Simulation summary

CaSn2O4 [Imma], (001) surface, ending in Sn2O4 over Sn and, on the other side, ending in Sn over 2 O
functional: r2SCAN meta-GGA
average surface energy: 0.77 J m⁻²
occupied surface-state energy referenced to the valence band top: 0.30 eV
depth of empty surface states below the conduction band minimum: 0.66 eV
azimuthally averaged mean surface stress (tensile > 0): 0.9 N/m

(111) Heusler ScPd2Sn surface, top layer a half-occupied layer of Sn, then Pd
functional: r2SCAN meta-GGA
outward relaxation of surface Sn atoms relative to the slab center: -0.16 angstrom